Calculations on Ni9ZnSi2 [P4/mmm, tetragonal] with r²SCAN yield a N(E) within ~0.4 eV of EF of 0.638 states/eV per atom, an electron spin polarization in an energy window around EF of -43.73 % and a maximum site-projected spin moment of 0.480 μB.